DFT results

lanthanum nickel fluoride LaNiF5 (C2/c) by r2SCAN+U -> mean Bader charge (La) 2.39 e, mean Bader charge (Ni) 1.52 e, mean Bader charge (F) -0.78 e
Bi(CO3)F (P-62m) by r2SCAN -> volume 11.8 Å³/atom
Sr6Br7Cl5 (Amm2) by r2SCAN+SOC -> valence spin splitting 0.00 meV, conduction spin splitting 0.00 meV
mercury iron oxide HgFeO3 (P21/m) by r2SCAN+U+rVV10 -> energy above hull 186 meV/atom, density 7.39 g/cm³, formation energy with spin-orbit coupling -0.861 eV/atom